Simulation summary

With r²SCAN, we obtain for Ca2La2Ir3RuSn4 (Fmm2) a N(E) within ~0.4 eV of E_F of 0.542 states/eV per atom, a maximum zone-centre phonon frequency ω_max of the modelled cell of 213.6 cm⁻¹ and an E_mix (ref. CaLaRu2Sn2 and CaLaIr2Sn2, both P4mm) of -4.504 meV/atom.
With LDA, we obtain for Al3GaP3As (Pm) a formation energy per atom of -0.5 eV per atom.
With HSE, we obtain for Al3InN4 (R3m) (biaxial ε_∥ = +3.6%, (0001) plane) a calculated E_g of 2.5 eV.
Calculations on Ti2Zn3Ga (Pmm2) (on the lattice of Zr2Zn3Ga) with HSE yield a calculated E_g of 0.0 eV.
Calculations on AgNaC2 (P4/mmm) with mBJ yield a hole eff. mass (directional harmonic avg.) of 1.099 mₑ.
With PET-OMAD-S (machine-learned potential), we obtain for AgCuTi (P63/mmc) a S-wave velocity of the polycrystalline material of 2.324 km s⁻¹ and an elastic-constant Debye temperature T_D of 318.2 K.
With rSCAN, we obtain for CuZr3Hf2 (P4/mmm) (remark: doubtful: it includes the strain energy of another functional's geometry) a formation energy per atom of 0.0 eV per atom.
With SevenNet-0 (machine-learned potential), we obtain for Cd4MgSe2Te3 (I-4m2) a cell volume per atom of 33 Å^3/atom.